Within PET-MAD-S 1.6 (machine-learned potential), Ag2B2SSe3 in C2 is found to have a bulk modulus of 73 GPa.

Within PET-MAD-S 1.6 (machine-learned potential), In3Al2AsSb4 in I-4m2 is found to have a bulk modulus of 49 GPa.

Within DFT-PBEsol, ZnCd5O6 in P31m is found to have a bulk modulus of 110 GPa.

Ta2IrRu5Si4 in I4/mmm was studied in MACE-MPA-0 (machine-learned potential), where its bulk modulus equals 285 GPa.

Within DFT-PBEsol, ScRh2Sn in P4/mmm is found to have a bulk modulus of 172 GPa.

Within rigid-ion Morse (force field), alpha-quartz germania in P3221 is found to have a bulk modulus of 9 GPa. In experiments on it, the bulk modulus is 39.1 GPa (quartz structure, isothermal, neutron diffraction compression).

CoIrCu4In6 in C2/m was studied in DFT-PBEsol, where its bulk modulus equals 124 GPa.

Within DFT-PBEsol, BaSrTiRuO6 in F-43m is found to have a bulk modulus of 188 GPa.